tetragonal SnMn3 (space group No. 139), (001) biaxial strain, ε = +2.4%
functional: GGA-PBEsol
lattice parameter a: 3.956 Å
lattice parameter c: 7.125 Å
theoretical density: 8.446 g/cm^3
mean nearest-neighbour (NN) spacing: 2.662 Å
smallest first-neighbour distance of tin: 2.662 Å
distance from Sn to its farthest first-shell neighbor: 2.797 Å

hexagonal PdBi (space group No. 194)
functional: GGA-PBE
lattice parameter a: 4.316 Å
lattice parameter c: 5.772 Å
theoretical density: 11.25 g/cm^3
mean nearest-neighbour (NN) spacing: 2.880 Å
expt.: a = 4.23, c = 5.69 Å (sobolevskite), density 11.88 g/cm³ (sobolevskite, X-ray density)